- tetragonal B2Cr5Ge [I4/mcm], neutral boron-site vacancy (VB), 32-atom cell: HSE06 D(E) averaged from about 0.4 eV below to about 0.4 eV above EF 0.598 states/eV per atom
- tetragonal O5Ti4 [I4/m], hydrogen at the oxygen position (HO) (4-fold site), 1 in 20: HSE06 D(E) averaged from about 0.4 eV below to about 0.4 eV above EF 0.320 states/eV per atom
- tetragonal Al2Hf2Pt [P4/mbm], zinc at the aluminum position (ZnAl), 1 in 16: r²SCAN D(E) averaged from about 0.4 eV below to about 0.4 eV above EF 0.379 states/eV per atom
- tetragonal La2SbTe3 [P4/nmm], phosphorus at the tellurium position (PTe) (site 1 of 3), 16.7% P: HSE06 D(E) averaged from about 0.4 eV below to about 0.4 eV above EF 0.141 states/eV per atom
- Ba2MnO4 [I4/mmm], Pb substituting for Ba, 1 in 10: PBEsol (remark: not the ground state) D(E) averaged from about 0.4 eV below to about 0.4 eV above EF 0.241 states/eV per atom, spin polarisation near the Fermi level 92.49 %, net μ_spin per cell 15 μ_B, largest atomic spin magnetic moment 2.478 μ_B
- hexagonal GaNTi2 [P63/mmc], indium at the gallium position (InGa), 1 in 8: r2SCAN+SOC D(E) averaged from about 0.4 eV below to about 0.4 eV above EF 0.426 states/eV per atom
- tetragonal AlTa2W [P4/mmm]: PBEsol D(E) averaged from about 0.4 eV below to about 0.4 eV above EF 0.591 states/eV per atom
- Mo2IrRh5 [Amm2], neutral Rh-on-Ir antisite, 32-atom cell: HSE06 D(E) averaged from about 0.4 eV below to about 0.4 eV above EF 0.609 states/eV per atom
- L21 AlCu2Ti, hafnium at the titanium position (HfTi), 1 in 8: WC D(E) averaged from about 0.4 eV below to about 0.4 eV above EF 0.448 states/eV per atom
- A15 AlMo3 [Pm-3n], zirconium at the aluminum position (ZrAl), 1 in 8: r²SCAN D(E) averaged from about 0.4 eV below to about 0.4 eV above EF 0.464 states/eV per atom
- tetragonal ordered W0.5Mo0.5GeSi [P4/mmm], neutral molybdenum-site vacancy (VMo), 24-atom cell: r2SCAN+SOC D(E) averaged from about 0.4 eV below to about 0.4 eV above EF 0.203 states/eV per atom
- monoclinic ordered Zr0.5Ti0.5Se2 [P2/m]: BEEF-vdW D(E) averaged from about 0.4 eV below to about 0.4 eV above EF 0.272 states/eV per atom
- β-Mn-type Al2CMo3, copper at the molybdenum position (CuMo), 1 in 12: HSEsol D(E) averaged from about 0.4 eV below to about 0.4 eV above EF 0.371 states/eV per atom
- TaN [P-62m], Co substituting for Ta (6-fold site), 1 in 18: HSE12s D(E) averaged from about 0.4 eV below to about 0.4 eV above EF 0.110 states/eV per atom
- trigonal Ta3TiV8 [P3m1]: r2SCAN+SOC D(E) averaged from about 0.4 eV below to about 0.4 eV above EF 1.196 states/eV per atom
- orthorhombic In2MgSr8 [Immm], aluminum at the indium position (AlIn), 1 in 6: r2SCAN+SOC D(E) averaged from about 0.4 eV below to about 0.4 eV above EF 0.799 states/eV per atom
- orthorhombic NbTa2W3 [Cmmm]: HSE06 D(E) averaged from about 0.4 eV below to about 0.4 eV above EF 0.631 states/eV per atom
- orthorhombic FeRuSi [Cmcm], cobalt at the iron position (CoFe), 8.33% Co: HSE06 D(E) averaged from about 0.4 eV below to about 0.4 eV above EF 0.254 states/eV per atom, spin polarisation near the Fermi level -0.32 %, net μ_spin per cell 38.03 μ_B, largest atomic spin magnetic moment 3.194 μ_B
- orthorhombic ordered Hf0.25Ti0.75Si [Pmc21]: MGGAC D(E) averaged from about 0.4 eV below to about 0.4 eV above EF 0.339 states/eV per atom
- Ti12NiAl3 [P4/mmm], Ge substituting for Al (site 2 of 2), 1 in 6: optB88-vdW D(E) averaged from about 0.4 eV below to about 0.4 eV above EF 1.261 states/eV per atom
- tetragonal Al8Pt [I4/mmm], neutral aluminum-site vacancy (VAl) (next to 11 Al and 1 Pt), 27-atom cell: HSE06 D(E) averaged from about 0.4 eV below to about 0.4 eV above EF 0.349 states/eV per atom
- Sc2Pt3CuSi4 [P-4m2]: HISS D(E) averaged from about 0.4 eV below to about 0.4 eV above EF 0.344 states/eV per atom
- tetragonal LaSiZn [I41md], neutral silicon-site vacancy (VSi), 30-atom cell: PBEsol D(E) averaged from about 0.4 eV below to about 0.4 eV above EF 0.670 states/eV per atom
- Au4Cu2Li3 [C2/m]: HSE06 D(E) averaged from about 0.4 eV below to about 0.4 eV above EF 0.215 states/eV per atom
- AlB2-type B2Cr, phosphorus at the boron position (PB), 25% P: r2SCAN+SOC D(E) averaged from about 0.4 eV below to about 0.4 eV above EF 0.365 states/eV per atom, net μ_spin per cell 3.9 μ_B, largest atomic spin magnetic moment 2.248 μ_B, maximum absolute local orbital moment 0.003 μ_B
- tetragonal FeMoPt14 [P4/mmm], neutral molybdenum-on-platinum antisite (MoPt) (site 3 of 5), 32-atom cell: PBEsol D(E) averaged from about 0.4 eV below to about 0.4 eV above EF 1.002 states/eV per atom, spin polarisation near the Fermi level -2.99 %, largest atomic spin magnetic moment 3.268 μ_B
- cubic CoMgRuV [F-43m], neutral ruthenium-on-magnesium antisite (Ru_Mg), 32-atom cell: LAK (remark: doubtful) D(E) averaged from about 0.4 eV below to about 0.4 eV above EF 0.403 states/eV per atom, spin polarisation near the Fermi level 40.13 %, net μ_spin per cell 5.828 μ_B, largest atomic spin magnetic moment 1.534 μ_B
- rhombohedral Ag2Ba4Ga [R-3m]: PBEsol D(E) averaged from about 0.4 eV below to about 0.4 eV above EF 0.811 states/eV per atom
- monoclinic ordered HfSe1.5Te0.5 [C2/m], neutral selenium-site vacancy (VSe) (site 1 of 3), 24-atom cell: rVV10 D(E) averaged from about 0.4 eV below to about 0.4 eV above EF 0.375 states/eV per atom
- face-centered cubic Rh, substitutional scandium (ScRh), 1 in 27: SOGGA11 D(E) averaged from about 0.4 eV below to about 0.4 eV above EF 1.389 states/eV per atom
- triclinic Al2GaY8 [P-1], neutral gallium interstitial (Ga_i), 33-atom cell: BEEF-vdW D(E) averaged from about 0.4 eV below to about 0.4 eV above EF 1.030 states/eV per atom
- WC-type CMo, bismuth at the molybdenum position (BiMo), 1 in 18: vdW-DF3-opt1 D(E) averaged from about 0.4 eV below to about 0.4 eV above EF 0.282 states/eV per atom